Simulation summary

Zn₂CdHgS₄ (P4̄2m, no. 111) | WC (remark: doubtful: it includes the strain energy of another functional's geometry) | mixing enthalpy with respect to P4̄3m Cd₃HgS₄ and P4̄3m Zn₃HgS₄: 5.076 meV/atom